Computed values

| Crystal | Symmetry | System | Theory | Calculated band gap Eg [eV] | measured |
|---|---|---|---|---|---|
| La4PAsSb2 | P2/m | - | HISS+SOC | 0.0 | - |
| Zn2AgLa | Fm-3m, #225 | - | DFT-HSE06 | 0.0 | - |
| NaBC | P63/mmc, #194 | - | DFT (LDA) | 0.6 | - |
| Co2Rh3Ca2B4 | Fmmm, #69 | - | DFT-HSE06 | 0.0 | - |
| AgCuGa2O4 | P-6m2 | -3.6% biaxial strain in the (0001) plane, other dimensions held | DFT-HSE06 | 1.9 | - |
| MgZn3SSe3 | P3m1 | - | DD-RSH-CAM | 3.4 | - |
| MoCa2SeO8 | I-4, #82 | - | DFT-HSE06 | 5.3 | - |
| FeCoSb | P4/nmm, #129 | - | DFT-r2SCAN | 0.0 | - |
| Rh2Sb | P63/mmc, #194 | - | DFT-HSE06 | 0.0 | - |
| PtRb2Se2 | Immm, #71 | fixed Rb2PtS2 cell | DFT-PBEsol | 0.9 | - |
| tantalum arsenide (TaAs) | Immm, #71 | fixed TaSi cell | DFT-r2SCAN | 0.0 | - |
| GaSc3N4 | Cmmm, #65 | (010)-plane biaxial strain: -1.5% | WC | 0.4 | - |
| aluminum phosphide (AlP) | P42/mnm, #136 | - | BEEF-vdW | 2.0 | AlP (phase not stated): band gap = 2.45 eV (approximate) |
| Se2S | C2, #5 | (010)-plane biaxial strain: +1.2% | HSE06+D3(BJ) | 2.0 | - |
| Mg3ZnO4 | Pmmm | +1.2% biaxial strain in the (001) plane | DFT-HSE06 | 4.8 | - |
| HfZnO3 | R3c, #161 | - | GLLB-SC | 6.1 | - |
| MgCd5S4Te2 | P3m1, #156 | - | HISS | 1.1 | - |
| ZrNi2As2 | P-3m1 | - | DFT-HSE06 | 0.0 | - |
| CaNaCs2F6 | Fm-3m, #225 | at 6 GPa | DFT-HSE06 | 0.0 | - |
| SiGe | Amm2 | - | DFT-r2SCAN | 0.7 | Si0.5Ge0.5 (alloy, amorphous): optical gap = 1.43 eV (film, hydrogenated a-Si,Ge:H, about 50 at.% Ge, magnetron sputtered, Tauc plot) |
| ZrLiNO | P-6m2, #187 | - | DFT-HSE06 | 2.7 | - |
| Li3PO4 | P-43m | - | DD-r2SCANH | 10.4 | Li3PO4 (γ, Pnma): band gap = 8.0 eV (single crystal) |
| ZrHfPb2O6 | P1, #1 | at 1.5 GPa | DFT-HSE06 | 4.1 | - |
| CuRuZr4 | Cmmm, #65 | (100)-plane biaxial strain: +0.5% | DFT-PBEsol | 0.0 | - |
| In4Ca2S5O3 | Cm, #8 | - | DFT-PBEsol | 1.1 | - |
| Zn2SiGeSe6 | R3, #146 | uniaxial strain ∥ [0001]: +0.75% | HSE06+D3(BJ) | 1.0 | - |
| AlSiCN | P3m1, #156 | (11-20)-plane biaxial strain: -1.5% | DFT-r2SCAN | 3.9 | - |
| In2ScN3 | P-3m1, #164 | (0001)-plane biaxial strain: -1.5% | GW (G0W0@HSE06) | 2.3 | - |
| BaTeSe2 | P4mm, #99 | - | mBEEF | 0.0 | - |
| zinc-blende cadmium sulphide | - | (111)-plane biaxial strain: +1% | DD-PBE0 | 2.0 | unstrained CdS (sphalerite, F-43m): band gap = 2.42 eV (298 K) |
| TlInBr2Cl | P1 | - | DFT-PBEsol | 1.2 | - |
| ZnCd3S3Te | Pm, #6 | - | DFT-HSE06 | 1.7 | - |